Computed values

[PBEsol] Mn6AgZnN2 (P4/mmm): a = 3.765 Å, unit-cell edge length c = 7.701 Å, mass density = 8.076 g/cm^3, nearest-neighbor distance averaged over all atoms = 2.042 Å, distance from manganese to the closest atom in its first coordination shell = 1.888 Å, longest center-to-vertex distance in the Mn coordination polyhedron = 1.948 Å
[PBE] Mg3ZnO4 (Imm2), -2% uniaxial strain along [100]: a = 3.444 Å, length of lattice vector b = 8.624 Å, unit-cell edge length c = 6.138 Å, mass density = 3.685 g/cm^3, nearest-neighbor distance averaged over all atoms = 2.014 Å, distance from magnesium to the closest atom in its first coordination shell = 2.006 Å
[PBEsol] wurtzite magnesium telluride (P63mc), -2% (11-20) biaxial strain: a = 4.521 Å, unit-cell edge length c = 7.266 Å, mass density = 3.841 g/cm^3, nearest-neighbor distance averaged over all atoms = 2.768 Å, distance from magnesium to the closest atom in its first coordination shell = 2.768 Å, longest center-to-vertex distance in the Mg coordination polyhedron = 2.780 Å; vs experimental value: unstrained MgTe (wurtzite, P63mc): a = 4.52, c = 7.33 Å, density 3.86 g/cm³ (calculated density)
[PBEsol] manganese(II) sulfide (P4/nmm), under 2 GPa: a = 3.467 Å, unit-cell edge length c = 5.179 Å, mass density = 4.641 g/cm^3, nearest-neighbor distance averaged over all atoms = 2.217 Å; vs experimental value: MnS (cubic, Fm-3m) at ambient pressure: density 3.99 g/cm³ (theoretical density)
[PBE+U] Mg2MnMoO6 (P21/c): a = 5.209 Å, length of lattice vector b = 5.373 Å, unit-cell edge length c = 9.381 Å, angle between the a and c axes of the conventional cell = 123.6 °
[PBEsol] SnGe2SeTe2 (P3m1): a = 4.176 Å, unit-cell edge length c = 10.43 Å, mass density = 6.302 g/cm^3, nearest-neighbor distance averaged over all atoms = 2.851 Å
[PBEsol] Cs2AuTiF6 (Fm-3m), under 3 GPa: a = 9.014 Å, mass density = 5.665 g/cm^3, nearest-neighbor distance averaged over all atoms = 2.215 Å, mean bond length between the Au site and its 6 nearest neighbours = 2.637 Å
[PBEsol] TiMoCo (Ima2), -1.2% (100) biaxial strain: a = 4.846 Å, length of lattice vector b = 5.773 Å, unit-cell edge length c = 5.803 Å, mass density = 8.296 g/cm^3, nearest-neighbor distance averaged over all atoms = 2.467 Å, distance from molybdenum to the closest atom in its first coordination shell = 2.490 Å
[rev-vdW-DF2] ZrTaTe4 (P-3m1), +1.5% [11-20] uniaxial strain: a = 3.803 Å, unit-cell edge length c = 13.43 Å, mass density = 7.662 g/cm^3, nearest-neighbor distance averaged over all atoms = 2.851 Å, distance from zirconium to the closest atom in its first coordination shell = 2.883 Å, longest center-to-vertex distance in the Zr coordination polyhedron = 2.890 Å
[PBE] Ni21C6Sb2 (Fm-3m): a = 10.49 Å
[PBEsol] ordered Sn0.5Ge0.5O2 (Cmmm): a = 6.450 Å, length of lattice vector b = 6.562 Å, unit-cell edge length c = 3.060 Å, mass density = 6.547 g/cm^3, nearest-neighbor distance averaged over all atoms = 1.929 Å
[PBE] Y2LuScO6 (R3), R3 order with 100% unlike pairs: a = 5.655 Å, unit-cell edge length c = 14.78 Å, mass density = 6.008 g/cm^3, nearest-neighbor distance averaged over all atoms = 2.155 Å
[PBE] Ni4InBi (P-6m2), at 8 GPa: a = 4.306 Å, unit-cell edge length c = 5.249 Å, mass density = 11.01 g/cm^3, nearest-neighbor distance averaged over all atoms = 2.506 Å, mean first-shell distance at the Ni site = 2.742 Å
[r2SCAN] KNaBeF4 (P63): a = 5.286 Å, unit-cell edge length c = 8.691 Å, mass density = 2.323 g/cm^3, nearest-neighbor distance averaged over all atoms = 1.798 Å
[PBEsol] ordered KAgSe0.5Te0.5 (P4mm): a = 4.574 Å, unit-cell edge length c = 7.750 Å, mass density = 5.125 g/cm^3, nearest-neighbor distance averaged over all atoms = 2.998 Å, distance from selenium to the closest atom in its first coordination shell = 2.799 Å, longest center-to-vertex distance in the Se coordination polyhedron = 2.799 Å
[PBE] ordered InP0.2Sb0.8 (R3m): a = 4.600 Å, unit-cell edge length c = 56.36 Å, mass density = 5.269 g/cm^3, nearest-neighbor distance averaged over all atoms = 2.781 Å, distance from phosphorus to the closest atom in its first coordination shell = 2.589 Å, longest center-to-vertex distance in the P coordination polyhedron = 2.743 Å